Computed values

UPt2 in Cmcm by GGA-PBEsol => calculated E_gap 0.00 eV; vs expt.: UPt2 (phase not stated): band gap = 0 eV (a metal, no gap)